Calculated properties

## bare W(110) surface, reaction Mo(CO)6 → Mo(CO)5* + CO* at a full inhibitor layer of benzotriazole (bound by benzotriazole → C6H5N3*; 2.0 per nm²), less one molecule per cell,, 1.48 nm² periodic slab model
r2SCAN+rVV10 results
remark: not checked against measurements; other bonds change too
reaction energy to the adsorbed products, relative to the separated reactants: -5.67 eV

## reaction Ru(EtCp)* → Ru* + (EtCp)* on Ru(0001)
rev-vdW-DF2 results
remark: this method puts whole depositions too far uphill
ΔEr (each adsorbed species calculated separately): -0.01 eV

## amorphous HfO2 with 6.7 OH per nm², reaction O-H* + MoO2Cl2 → O-MoO2Cl* + HCl at a full inhibitor layer of trimethoxy(propyl)silane (bound by Si(nPr)(OMe)3 + H* → SiC5H13O2* + CH4O; 2.5 per nm²), less one molecule per cell,, 1.19 nm² cell
optB88-vdW//r2SCAN+rVV10 results
remark: not checked against measurements; one patch of a glass that a learned potential made; the separated products may be too high
reaction energy from the separated reactants to the separated products: -0.76 eV

## surface reaction AlH(CH3)2(ads) → Al(CH3)2(ads) + H(ads) on NiAl(110) (Al/Ni termination, Al precoverage 12.8 nm⁻²), periodic surface cell of 0.94 square nanometres
r2SCAN+rVV10//rev-vdW-DF2 results
remark: this method puts whole depositions too far uphill; an adsorbed state may be short-lived
ΔEr (each adsorbed species calculated separately): 0.21 eV

## the reaction CH3C* → CH2C* + H* on Mo(110)
rev-vdW-DF2 results
remark: not checked against measurements
ΔEr (each adsorbed species calculated separately): -0.14 eV

## bond cleavage in MoO(OH)Cl2* yielding MoO(OH)Cl* and Cl* on the Mo/N-terminated (001) facet of β-phase Mo2N
RPBE//rev-vdW-DF2 results
remark: this method puts whole depositions too far uphill
ΔEr (each adsorbed species calculated separately): 0.20 eV

## surface reaction AlH(CH3)2* + RhCl3* ⟶ AlH(CH3)2Cl* + RhCl2* on the Al/Rh-terminated RhAl(110) slab
RPBE//rev-vdW-DF2 results
remark: this method puts whole depositions too far uphill; a bond is so stretched that an adsorbate may be little more than its pieces
ΔEr (each adsorbed species calculated separately): -0.95 eV

## reaction IrCp(CO)2* + O* → IrCp(CO)* + CO2* on Ir(211)
r2SCAN+rVV10//rev-vdW-DF2 results
remark: this method puts whole depositions too far uphill; a pose with a barely broken bond is lower
ΔEr (each adsorbed species calculated separately): 0.54 eV

## surface reaction cyclo[CH(O)CH2CH2CHCHCH2CH2CH](ads) → cyclo[CCH2CH2CH(O)CHCH2CH2CH](ads) + H(ads) on Rh(211)
optB88-vdW//rev-vdW-DF2 results
remark: not checked against measurements
ΔEr (each adsorbed species calculated separately): -0.23 eV

## amorphous SiO2 surface with an OH density of 4.1 nm⁻², reaction [C4H10O2Si]H* + MoO2Cl2 → [C4H10O2Si]MoO2Cl* + HCl at a full inhibitor layer of butyltrihydroxysilane (bound by Si(nBu)(OH)3 + H* → SiC4H11O2* + H2O; 2.8 per nm²), less one molecule per cell,, 1.45 nm² periodic slab model
HSE06-D3(BJ)//r2SCAN+rVV10 results
remark: not checked against measurements; one patch of a glass that a learned potential made; the slab has a lower form
reaction energy to the adsorbed products, relative to the separated reactants: -0.79 eV

## amorphous Al2O3 surface with an OH density of 7.2 nm⁻², reaction O-H* + MoCl5 → O-MoCl4* + HCl at a full inhibitor layer of ethanol (bound by EtOH + OH* → C2H5O* + H2O; 5.4 per nm²), less one molecule per cell,, 1.11 nm² periodic slab model
r2SCAN+rVV10 results
remark: not checked against measurements; one patch of a glass that a learned potential made; the slab has a lower form
reaction energy from the separated reactants to the separated products: -0.55 eV

## otherwise unpassivated Si(001)-(2×1), reaction SiHCl* → SiCl* + H* (decomposition of an adsorbed fragment; the group's H moves to a surface Si atom that is bonded to its site) bridging neighbouring atoms of two dimers in one row (Si and Si), 2.36 nm² simulation cell
r2SCAN+rVV10 results
remark: not checked against measurements; a state with two lone dangling bonds may have a lower, spin-polarized form; its electronic state is in doubt
reaction energy (ΔE_rxn): -0.07 eV

## the reaction Ta(NH)F3* → TaNF3* + H* on N-terminated ε-TaN(10-11)
RPBE//rev-vdW-DF2 results
remark: this method puts whole depositions too far uphill
ΔEr (each adsorbed species calculated separately): -0.44 eV

## hydrogen loss from adsorbed CH3O (CH3O* → HCHO* + H*) on the Si/Ti-terminated C54-TiSi2(131) slab with bulk axes a < b < c
r2SCAN+rVV10//rev-vdW-DF2 results
remark: not checked against measurements
ΔEr (each adsorbed species calculated separately): 0.45 eV

## reaction cyclo[CH(SiH)CHCHCHCH]* → cyclo[CH(Si)CHCHCHCH]* + H* on Ni/Si-terminated NiSi(010) (axes b < a < c)
r2SCAN+rVV10//rev-vdW-DF2 results
remark: not checked against measurements
ΔEr (each adsorbed species calculated separately): 0.43 eV

## the reaction NH3* + Cl* → NH2* + HCl* on Al-terminated γ-TiAl(110)
r2SCAN+rVV10//rev-vdW-DF2 results
remark: not checked against measurements; the slab's lower magnetic state isn't used
ΔEr (each adsorbed species calculated separately): 1.04 eV

## CH3CH(CH)NC(CH3)N* → CH3CH(C)NC(CH3)N* + H* on Co(0001)
r2SCAN+rVV10//rev-vdW-DF2 results
remark: not checked against measurements
ΔEr (each adsorbed species calculated separately): 0.38 eV

## surface dissociation step AlCl3* + * → AlCl2* + Cl* on Al/Co-terminated CoAl(110)
optB88-vdW//rev-vdW-DF2 results
remark: this method puts whole depositions too far uphill
ΔEr (each adsorbed species calculated separately): -0.30 eV

## the reaction Al(C2H5)3I* → Al(C2H5)3* + I* on Al/Sc-terminated Al3Sc(111)
r2SCAN+rVV10//rev-vdW-DF2 results
remark: this method puts whole depositions too far uphill
ΔEr (each adsorbed species calculated separately): -0.46 eV

## reaction IrH(PF3)4* → IrH(PF3)3* + PF3* on Si-terminated IrSi(011) (axes b < a < c)
r2SCAN+rVV10//rev-vdW-DF2 results
remark: this method puts whole depositions too far uphill
ΔEr (each adsorbed species calculated separately): -2.17 eV

## Al(CH3)2Cl* + RuF5* → Al(CH3)2ClF* + RuF4* step on the (100) surface of RuAl with Al termination
r2SCAN+rVV10//rev-vdW-DF2 results
remark: this method puts whole depositions too far uphill
ΔEr (each adsorbed species calculated separately): -2.06 eV

## CHCN(a) → CH(a) + CN(a) at the Si-terminated CoSi2(111) surface
rev-vdW-DF2 results
remark: not checked against measurements
ΔEr (each adsorbed species calculated separately): 0.85 eV

## amorphous Zn2SiO4, reaction Si-O + HF → Si-F + H-O of one molecule with one Si-O bond, at one 1.63 Å bond picked as typical, with the attacked Si bonded to 4 O, and the leaving O to 1 Si and 2 Zn at angles of 122° and 129° to the bond
r2SCAN on r2SCAN+rVV10 geometries results
remark: the same calculation in r2SCAN+rVV10 missed its lab check on reaction energies; a learned potential made the glass; other bonds change too; the search is unsure in glasses with a metal
product-state energy with the free molecule plus empty glass as the zero of energy (negative = more stable): -0.32 eV

## Si(001)-(2×1):H with a single P atom directly beneath the reaction site, reaction H* + H* → H2(g) (recombinative desorption) at neighbouring atoms of two dimers in one row (Si-H and Si-H), 2.36 nm² simulation cell
RPBE//r2SCAN+rVV10 results
remark: not checked against measurements
overall reaction energy, products separated: 0.93 eV
reaction energy to the adsorbed products, before desorption: 0.96 eV
product desorption energy: -0.03 eV